First-principles data

compound, symmetry, case, functional, remark, result
orthorhombic CdHgPb3Se5, Imm2, -, PET-MAD-S 1.6 (machine-learned potential), without LO-TO splitting, highest-frequency Γ mode without LO–TO splitting 173 cm-1
InCl, Cmcm, +1.2% uniaxial strain along [010], GGA-PBEsol, -, E_strained − E_unstrained 0.222 meV/atom; tension-positive uniaxial stress 0.252 GPa
orthorhombic F7InMnNa2, Ima2, -, PBE+U, -, largest atomic spin magnetic moment 4.660 μ_B
Hf3S5Te, -, nanosheet, HSE06@PBE, -, calculated energy gap 1.76 eV
tetragonal NbO4Y, P-4m2, -, GGA-PBE, -, formation energy from the elements -2.98 eV atom⁻¹
hexagonal CeO4P, P6222, -, PBE0, -, magnetic moment 0.17 μ_B/atom
cubic ordered Sc0.75In0.25N, Pm-3m, -, LDA, -, bulk modulus B 219 GPa
SnSi2O6, C222, -, LDA, -, volume per atom 15.9 Å3/atom